DFT results

CuInP2S6-type CuSbP2S6 monolayer, in a form with no polar shift, on the polar form's lattice by r2SCAN+rVV10 (remark: not checked against measurements) => total energy referenced to the polar configuration 248.19 meV per 10-atom cell
CuInP2S6-type AgGaP2S6 monolayer, in a form with no polar shift, on its own relaxed lattice by r2SCAN+rVV10 (remark: not checked against measurements; it has no polar well) => total energy referenced to the polar configuration 0.0 meV per 10-atom cell